With r2SCAN+rVV10, we obtain for a surface Hf atom (bonded to 6 O, and to O of the adsorbate; 1.9 Å below the adsorbate-free surface's top heavy atom; one of 2 alike) beside the adsorbed product of the step Cr(CO)6 → Cr(CO)5* + CO on hydroxylated monoclinic HfO2(-111), with 2.3 terminal OH and 2.3 bridging OH per nm² (coverage 0.76 per nm²) (remark: the product may have lower forms) a shortest bond length Hf-O of 2.00 Å, a longest bond length Hf-O of 2.25 Å and a bond length Hf-O (to the adsorbate) of 2.52 Å.